We ran DFT-PBE on a freestanding sheet of HfSSe (Cm) (2 layers) (remark: doubtful) and found that its CBM effective mass is 0.40 m₀.

We ran PBE+D3(BJ) on InGa2Al2As5 (Cm) and found that its CBM effective mass is 0.04 m₀.

When Hf2SnGeO8 (Immm) is calculated with DFT-PBEsol, the CBM effective mass is 0.34 m₀.

When SiGeO4 (Pnc2) is calculated with DFT (r2SCAN), the CBM effective mass is 0.34 m₀.

We ran rVV10 on BaPbS2 (R-3m) and found that its CBM effective mass is 0.27 m₀.

We ran DFT (LDA) on a freestanding sheet of SnO (Pmn21) (2 layers) and found that its CBM effective mass is 0.44 m₀.

When Na2BiSbO6 (R3) is calculated with AM05, the CBM effective mass is 0.43 m₀.

We ran DFT-PBEsol on GaAl3As3Sb (Cm) and found that its CBM effective mass is 0.29 m₀.

When HfSnSi2O8 (Cm) is calculated with DFT-PBEsol, the CBM effective mass is 0.47 m₀.

When WMoSe4 (Pmma) is calculated with r²SCAN+D3(BJ), the CBM effective mass is 0.66 m₀.

We ran DFT-PBEsol on YScAl4N6 (Cm) and found that its CBM effective mass is 0.76 m₀.

When a freestanding sheet of rhombohedral CrBr3 (2 layers) is calculated with rev-vdW-DF2 (remark: doubtful), the CBM effective mass is 4.50 m₀.

When Hg3Mg3Se4S2 (Cm) is calculated with DFT (LDA) (remark: doubtful: the gap is so narrow that the bands may be inverted), the CBM effective mass is 0.04 m₀.

When Na3AgO2 (R-3c) is calculated with PBEsol+U, the CBM effective mass is 0.65 m₀.

We ran optB88-vdW on a freestanding sheet of WMoSe3Te (Pmn21) (2 layers) and found that its CBM effective mass is 0.54 m₀.

When Pb3ZrHfSnO9 (Cm) is calculated with DFT-PBE (remark: doubtful), the CBM effective mass is 0.38 m₀.